Calculated properties

r2SCAN predicts that triclinic rhenium heptafluoride [P$\bar{1}$] has a r2SCAN gap without the coupling of 2.95 eV. r2SCAN gives Li6NIBr2 [C2/m] a r2SCAN gap without the coupling of 3.01 eV. r2SCAN gives SrTaF7 [P21/m] a r2SCAN gap without the coupling of 6.30 eV. r2SCAN gives rhombohedral potassium lanthanum bismuth oxide K$_{4}$La$_{3}$BiO$_{8}$ [R$\bar{3}$m] a r2SCAN gap without the coupling of 3.62 eV. r2SCAN gives monoclinic AgS$_{2}$Cl [C2/m] a r2SCAN gap without the coupling of 0.53 eV. r2SCAN gives monoclinic YSi$_{4}$B$_{18}$C [C2/m] a r2SCAN gap without the coupling of 1.63 eV. r2SCAN gives monoclinic rubidium sodium indium bromide RbNaInBr$_{3}$ [P2$_{1}$/m] a r2SCAN gap without the coupling of 3.34 eV. r2SCAN predicts that triclinic C$_{16}$H$_{20}$O [P$\bar{1}$] has a r2SCAN gap without the coupling of 4.42 eV. r2SCAN predicts that cubic sodium ytterbium iridium hydride NaYbIrH$_{6}$ [F$\bar{4}$3m] has a r2SCAN gap without the coupling of 0.07 eV. r2SCAN gives CaSO3 [P21/c] a r2SCAN gap without the coupling of 5.34 eV. r2SCAN predicts that Fe3Se4S2 [Pm] has a r2SCAN gap without the coupling of 0.82 eV. r2SCAN gives Pd(BF4)F [C2/c] a r2SCAN gap without the coupling of 1.19 eV. r2SCAN gives SrScInCl6 [P-31c] a r2SCAN gap without the coupling of 2.73 eV. r2SCAN predicts that orthorhombic calcium tin fluoride Ca$_{3}$SnF$_{2}$ [Cmcm] has a r2SCAN gap without the coupling of 1.27 eV. r2SCAN predicts that RaThAs2 [R-3m] has a r2SCAN gap without the coupling of 0.63 eV. r2SCAN predicts that CaC2O4·H2O [P21/c] has a r2SCAN gap without the coupling of 3.99 eV. r2SCAN predicts that GaSnIrS2 [Cm] has a r2SCAN gap without the coupling of 0.96 eV. r2SCAN gives Cs3KTl2Br6 [C2/m] a r2SCAN gap without the coupling of 3.94 eV. r2SCAN predicts that orthorhombic calcium pentafluoroaluminate [Immm] has a r2SCAN gap without the coupling of 8.01 eV. r2SCAN gives monoclinic ZrK$_{2}$Si$_{2}$O$_{7}$ [P2$_{1}$/c] a r2SCAN gap without the coupling of 5.34 eV. r2SCAN predicts that monoclinic C$_{15}$H$_{15}$IN$_{2}$O$_{4}$ [Cc] has a r2SCAN gap without the coupling of 2.61 eV. r2SCAN gives tetragonal potassium barium tantalum oxide KBaTaO$_{4}$ [I4mm] a r2SCAN gap without the coupling of 2.54 eV. r2SCAN gives monoclinic yttrium indium iodide YInI$_{4}$ [C2/m] a r2SCAN gap without the coupling of 1.42 eV. r2SCAN gives orthorhombic strontium aluminum selenide SrAl$_{4}$Se$_{7}$ [Pmn2$_{1}$] a r2SCAN gap without the coupling of 3.10 eV.